DFT results

We ran r2SCAN meta-GGA on the Y-Zn-Al compound YZnAl (P6₃/mmc) and found that its G is 60.1 GPa, its E is 143 GPa, its Poisson's ratio is 0.19, its mass density is 4.85 g/cm3, its bulk modulus under hydrostatic loading is 73.2 GPa and its universal anisotropy is 0.50.